H_i near the SiO₂/GaN interface, both polar faces of GaN, 3.9 Å into the amorphous SiO2 from interface 2, the N face, (000-1), of GaN against SiO2, bonded to 1 O at charge +1, bonded to 1 Ga at charge -1; HSE06 (remark: one site in one model; shallow levels aren't counted); stable charge state q for EF anywhere in the GaN band gap: 1 e